rev-vdW-DF2 predicts that an ordered monolayer of the amine C6H7N (R-NH2 → RNH2*, R = phenyl) on bare Pt(111) (5 molecules per nm², 2 per cell) (remark: not checked against measurements) has a WF of the uncoated surface of 5.96 eV.

r2SCAN+rVV10 on rev-vdW-DF2 geometries gives an ordered monolayer of the amine C10H6F17N (R-NH2 → RNH2*, R = 1H,1H,2H,2H-perfluorodecyl) on bare Al(111) (3.63 molecules per nm², 1 per cell) (remark: not checked against measurements) a WF of the uncoated surface of 4.17 eV.

optB88-vdW on rev-vdW-DF2 geometries gives an ordered monolayer of the carboxylic acid C13H10O2 (R-COOH → RCOO* + ½ H2, R = biphenyl-4-yl) on pristine RuAl(110) (coverage 3.19 molecules nm⁻², 2 per surface cell) (remark: not checked against measurements; r2SCAN+rVV10's magnetism here may be an artefact; noisy by about 0.05 eV) a WF of the uncoated surface of 4.92 eV.